| formula | symmetry | case | theory | remark | result |
|---|---|---|---|---|---|
| SrCuScSe3 | P21/m | holes | HSE06 + spin-orbit coupling | - | Seebeck coefficient at 600 K and a carrier concentration of 1e+18 cm⁻³ 619 μV/K; Seebeck coefficient at 600 K and a carrier concentration of 1e+19 cm⁻³ 421 μV/K; Seebeck coefficient at 600 K and a carrier concentration of 1e+20 cm⁻³ 228 μV/K; Seebeck coefficient at 600 K and a carrier concentration of 1e+21 cm⁻³ 61 μV/K |
| Hf3PN6 | Cmc21 | - | r2SCAN + spin-orbit coupling | The undoped crystal's own electrons and holes change the coefficient by 10 μV/K or more up to 10²¹ per cm³ at 300 K, up to 10²¹ at 600 K and up to 10²¹ at 900 K, and the second set's often at heavier doping and lower temperature too. Those values, of which some even have their sign reversed, hang on the overlap, and on giving electrons and holes the same relaxation time. r2SCAN can close a real gap. HSE06 gives these bands no gap | intrinsic carrier conc. (T = 300 K) 4.1e+21 cm⁻³; intrinsic carrier conc. (T = 600 K) 4.1e+21 cm⁻³; intrinsic carrier conc. (T = 900 K) 4.1e+21 cm⁻³ |